DFT results

formula; symmetry; system; theory; remark; +1/-1 charge-state transition energy at the dislocation core, referenced to the bulk valence band edge [eV]
gallium arsenide; F-43m; substitutional C on the As site at the As-core vacancy-type Frank partial, b = 1/3⟨111⟩, line direction ⟨110⟩, stacking fault on (111), lowest-energy core structure found, one defect per 16.0 Å of dislocation line; HSE06 on r2SCAN geometries; "not checked against measurements; includes the potential of a charged line, which depends on the cell"; 0.57